compound & system & method & remark & thermodynamic charge-state transition energy (0/-1) measured from the valence band top of amorphous In₃GaZn₂O₈ [eV] \\
\hline
Zn on Hf's site near the interface of amorphous HfO2 on amorphous In3GaZn2O8 & 2.5 Å into the amorphous HfO2 from interface 2, at a site bonded to 7 O & TASK & one site in one model; a metastable level in HSE06; includes a wider rearrangement of the stack; involves a charge at which the stack's own anions bond to each other; the same calculation in HSE06 missed its lab check & 0.83 \\